Simulation summary

With hybrid DFT (HSE06), we obtain for Ba₂OBr₂ [No. 72] a calculated Eg of 4.6 eV.